Simulation summary

The cell's unreacted O-H bonds (2, held in place) around the step O-H* + Si(nPr)(OMe)3 → O-Si(nPr)(OMe)2* + MeOH on α-cristobalite SiO2(101) with 4.9 single silanols per nm² (1.6 nm² cell) was studied in PBEsol Born charges (remark: not checked against measurements; the product may have lower forms; rough, from few k-points), where its summed infrared intensity of their stretches (after the step, field normal to the surface) equals 11 km/mol.
Within PBEsol Born charges, the cell's unreacted Si-H bonds (8, held in place) around the step SiH2Cl2(g) → SiHCl2* + H* (at two bonded surface atoms (bare Si and bare Si)) on otherwise H-passivated (110) surface of Si (supercell cross-section 1.3 nm²) (remark: not checked against measurements; rough, from few k-points) is found to have a summed infrared intensity of their stretches (before the step, field normal to the surface) of 58 km/mol.
The cell's unreacted Ge-H bonds (4, held in place) around the step O-H* + Hf(NEtMe)4 → O-Hf(NEtMe)3* + HNEtMe on Ge(100)-(2×1) with 0.5 ML OH and 0.5 ML H (one of each on every dimer, OH all on one side of the row) (supercell cross-section 1.3 nm²) was studied in PBEsol Born charges (remark: not checked against measurements; the product may have lower forms; rough, from few k-points), where its summed infrared intensity of their stretches (after the step, field normal to the surface) equals 54 km/mol.